| Crystal | Symmetry | System | Functional | DOS within ~0.4 eV of E_F [states/eV per atom] |
|---|---|---|---|---|
| S7SeSn3Ta | P3m1 | Nb on the Ta site, 1 in 4 | r²SCAN | 0.184 |